CdCl4Mg (space group C2/m, #12), ultrathin sheet, layer number N = 1 | DFT-HSE06 | calculated bandgap: 5.65 eV
STeW (space group R3m, #160), ultrathin sheet, layer number N = 1 | r2SCAN+D3(BJ) | energy of cleavage: 0.53 J m-2
Bi3SbTe6 (space group P1, #1), neutral antimony on the tellurium site (site 3 of 6), supercell size: 30 atoms, reference: pure elements | PET-OMat-S (machine-learned potential) (remark: doubtful: it includes the strain energy of another functional's geometry) | E_f: 0.67 eV
TaMoSe4 (space group P-6m2), neutral Se-on-Mo antisite, 24-atom cell, from the pure elements | PET-OMat-S (machine-learned potential) (remark: doubtful: it includes the strain energy of another functional's geometry) | E_f: 4.53 eV